DFT results

- (Ca, Si)-codoped w-AlN with Ca on 16.7% and Si on 16.7% of cation sites, (0001) growth plane, -1% biaxial strain, one quasi-random Al₃₂Ca₈Si₈N₄₈ simulation cell, free of domain walls: DFT (LDA) (remark: the same calculation in r2SCAN+rVV10 missed its lab check; functionals disagree widely) piezoelectric constant d33,f of a clamped film (along its normal) 3.68 pm/V
- bare (100) face of TiN, bis(ethylbenzene)molybdenum adsorbed on a full inhibitor layer of ethanol (bound by EtOH → C2H5O* + ½ H2; 6.7 per nm²), less one molecule per cell,, in-plane cell area 1.78 nm²: r2SCAN+rVV10 (remark: not checked against measurements) molecular adsorption energy (negative if bound) -0.89 eV